Computed values

| formula | space group | method | result |
|---|---|---|---|
| V8CN2 | C2/m | r²SCAN | V–C nearest-neighbor distance 1.92 Å; V–N nearest-neighbor distance 1.93 Å |
| SrMg<sub>2</sub>Sn<sub>4</sub> | C2/c | r²SCAN | Mg–Sn nearest-neighbor distance 2.97 Å; first-neighbor distance r(Sn–Sn) 2.99 Å; Sr–Sn nearest-neighbor distance 3.39 Å |
| MnOAt2 | C2/m | r2SCAN+U+rVV10 | Mn–O nearest-neighbor distance 1.78 Å; Mn–At nearest-neighbor distance 2.82 Å |
| FrP5 | Pmc21 | r2SCAN+rVV10 | first-neighbor distance r(P–P) 2.14 Å; Fr–P nearest-neighbor distance 3.51 Å |
| Ba<sub>4</sub>Au<sub>3</sub>In | Pmm2 | r²SCAN | Au–In nearest-neighbor distance 2.99 Å; first-neighbor distance r(Au–Au) 3.11 Å; Ba–Au nearest-neighbor distance 3.37 Å |
| TaVRh2 | P4/mmm | r²SCAN | V–Rh nearest-neighbor distance 2.60 Å; Ta–Rh nearest-neighbor distance 2.82 Å |
| Cr<sub>7</sub>TiO<sub>12</sub> | P1 | r2SCAN+U | Cr–O nearest-neighbor distance 1.95 Å; Ti–O nearest-neighbor distance 1.95 Å |
| Ca<sub>2</sub>VO<sub>4</sub>Br | Pbcm | r²SCAN | V–O nearest-neighbor distance 1.70 Å; Ca–O nearest-neighbor distance 2.37 Å; Ca–Br nearest-neighbor distance 3.00 Å |